compound & space group & theory & gravimetric H$_2$ uptake in the first step [%] \\
\hline
Sc$_2$Ni$_2$Pb & Cmmm, orthorhombic & DFT (r2SCAN) & 0.30 \\